First-principles data

Compound	Space group	System	Theory	Bulk modulus B0 [GPa]	experimental value
B1 magnesium sulfide	-	-	DFT-PBEsol	78	bulk modulus 78.9 GPa
NiTe	P63/mmc	on the lattice of PdTe	DFT-PBEsol	45	unstrained NiTe (P63/mmc): bulk modulus 103 GPa
rhombohedral ordered In0.5Al0.5N	R-3m, no. 166	+1% isotropic strain within the (0001) plane	DFT-PBEsol	200	-
tetragonal ZrAgCuAl	P4mm, no. 99	-	DFT-PBEsol	124	-
CsCl-type NiGa	-	-	DFT-PBEsol	176	-
cubic LuIn3	Pm-3m, no. 221	-	PET-OMAD-S (machine-learned potential)	63	-
HfZr2TiN4	P4/mmm	-	DFT-PBEsol	277	-
trigonal BAl2P2As	P3m1, no. 156	-	PET-MAD-S 1.6 (machine-learned potential)	93	-